* PF adsorbed on CoSi2(110) exposing both Co and Si atoms: rev-vdW-DF2 minimum adsorbate–surface P–Co distance 2.26 Å, minimum adsorbate–surface P–Si distance 2.40 Å, F-P bond length of the adsorbed species 1.63 Å